HSE06 with r2SCAN's spin-orbit shift gives a HfSe$_{2}$/GaSe van der Waals heterostructure a computed band gap E$_{g}$ of GaSe of 2.98 eV and a computed band gap E$_{g}$ of HfSe$_{2}$ of 1.13 eV. r2SCAN+rVV10 with HSE06 band edges predicts that P2/c ZnWO$_{4}$(111) grown on P2$_{1}$/c TaON(11$\bar{1}$) has a hole barrier from ZnWO$_{4}$ into TaON of -1.10 eV and an electron barrier from TaON into ZnWO$_{4}$ of 0.169 eV.